Computed values

Task: estimate the r²SCAN with a full core hole result for an O atom (neighbours Ga at 1.91 Å (which has 5 O), Zn at 2.01 Å (4 O), In at 2.17 Å (5 O), In at 2.21 Å (5 O); 2.6 Å from the defect) at an O vacancy (charge +2; the missing O was bonded to 2 In, 1 Ga and 1 Zn; nearest metals In at 2.3 Å, Zn at 2.4 Å, In at 2.5 Å, Ga at 2.8 Å and Zn at 3.3 Å) in amorphous InGaZnO4 (remark: such values missed their lab check; a learned potential made the glass).
Answer: E_onset(with defect) − E_onset(without defect) for the same atom's O K-edge absorption 0.04 eV and O K-edge absorption centroid shift relative to the same atom without the defect -0.17 eV

Task: estimate the LAK with a full core hole on r²SCAN geometries result for an O atom (of a hydroxyl; neighbours Ga at 1.99 Å (which has 5 O), Ga at 2.00 Å (4 O), In at 2.44 Å (6 O); H at 0.970 Å; 0.97 Å from the defect) at interstitial H (charge +1; as a hydroxyl; nearest metals Ga at 2.5 Å, Ga at 2.6 Å, In at 2.9 Å, In at 3.3 Å and Zn at 3.5 Å) in amorphous phase of In-Ga-Zn-O with 1:3:2 cation stoichiometry (remark: such values missed their lab check; a learned potential made the glass).
Answer: E_onset(with defect) − E_onset(without defect) for the same atom's O K-edge absorption 1.55 eV and O K-edge absorption centroid shift relative to the same atom without the defect 0.67 eV

Q: What does LAK with a full core hole on r²SCAN geometries give for an O atom (neighbours Zn at 1.96 Å (which has 4 O), Ga at 1.99 Å (3 O), Zn at 2.00 Å (4 O), Zn at 2.09 Å (4 O); 3.05 Å from the defect) at an O vacancy (charge 0; the missing O was bonded to 1 In, 1 Ga and 1 Zn; nearest metals Ga at 1.5 Å, Zn at 1.7 Å, In at 2.4 Å, Zn at 3.2 Å and In at 3.7 Å) in amorphous phase of In-Ga-Zn-O with 5:1:6 cation stoichiometry (remark: such values missed their lab check; a learned potential made the glass)?
A: The E_onset(with defect) − E_onset(without defect) for the same atom's O K-edge absorption is -0.45 eV and the O K-edge absorption centroid shift relative to the same atom without the defect is -0.09 eV.

Task: estimate the r²SCAN with half a core hole result for an O atom (of a hydroxyl; neighbours Ga at 1.86 Å (which has 5 O), Ga at 1.95 Å (5 O); H at 0.970 Å; 0.97 Å from the defect) at interstitial H (charge +1; as a hydroxyl; nearest metals Ga at 2.3 Å, Ga at 2.3 Å, Ga at 2.8 Å, Ga at 2.8 Å and Ga at 3.2 Å) in amorphous Ga2O3 (remark: such values missed their lab check; a learned potential made the glass).
Answer: E_onset(with defect) − E_onset(without defect) for the same atom's O K-edge absorption 3.05 eV and O K-edge absorption centroid shift relative to the same atom without the defect 1.52 eV

Task: estimate the r²SCAN with half a core hole result for an O atom (neighbours Ga at 1.80 Å (which has 4 O), Ga at 2.06 Å (6 O), In at 2.11 Å (5 O); 3.51 Å from the defect) at an O vacancy (charge 0; the missing O was bonded to 1 In, 1 Ga and 2 Zn; nearest metals Zn at 1.6 Å, Zn at 1.7 Å, In at 2.1 Å, Ga at 2.9 Å and Ga at 3.7 Å) in amorphous phase of In-Ga-Zn-O with 1:1:2 cation stoichiometry (remark: such values missed their lab check; a learned potential made the glass; includes a lasting rearrangement of the glass).
Answer: E_onset(with defect) − E_onset(without defect) for the same atom's O K-edge absorption -0.22 eV and O K-edge absorption centroid shift relative to the same atom without the defect -0.35 eV

Task: estimate the LAK with a full core hole on r²SCAN geometries result for an O atom (of a hydroxyl; neighbours In at 2.20 Å (which has 6 O), In at 2.23 Å (6 O), In at 2.27 Å (5 O); H at 0.999 Å; 1.0 Å from the defect) at interstitial H (charge +1; as a hydroxyl; nearest metals In at 2.6 Å, In at 2.6 Å, In at 2.7 Å, Ga at 2.8 Å and Ga at 2.9 Å) in amorphous phase of In-Ga-Zn-O with 3:1:2 cation stoichiometry (remark: such values missed their lab check; a learned potential made the glass).
Answer: E_onset(with defect) − E_onset(without defect) for the same atom's O K-edge absorption 2.61 eV and O K-edge absorption centroid shift relative to the same atom without the defect 1.12 eV

Task: estimate the r²SCAN with a full core hole result for an O atom (of a hydroxyl; neighbours Zn at 2.13 Å (which has 4 O), In at 2.19 Å (6 O), In at 2.20 Å (6 O); H at 1.010 Å; 1.01 Å from the defect) at interstitial H (charge +1; as a hydroxyl; nearest metals Zn at 2.4 Å, Zn at 2.6 Å, In at 2.6 Å, In at 2.8 Å and In at 3.0 Å) in a-InZnO (In:Zn = 1:1) (remark: such values missed their lab check; a learned potential made the glass).
Answer: E_onset(with defect) − E_onset(without defect) for the same atom's O K-edge absorption 1.50 eV and O K-edge absorption centroid shift relative to the same atom without the defect 1.28 eV

Q: What does r²SCAN with a full core hole give for an O atom (neighbours Zn at 2.01 Å (which has 4 O), Zn at 2.03 Å (4 O), In at 2.14 Å (5 O), In at 2.31 Å (4 O); 2.43 Å from the defect) at an O vacancy (charge 0; the missing O was bonded to 3 In and 1 Ga; nearest metals Ga at 1.6 Å, In at 1.9 Å, In at 2.4 Å, In at 2.4 Å and Ga at 3.5 Å) in amorphous In-Ga-Zn oxide (In:Ga:Zn = 2:1:2) (remark: such values missed their lab check; a learned potential made the glass)?
A: The E_onset(with defect) − E_onset(without defect) for the same atom's O K-edge absorption is -0.03 eV and the O K-edge absorption centroid shift relative to the same atom without the defect is -0.21 eV.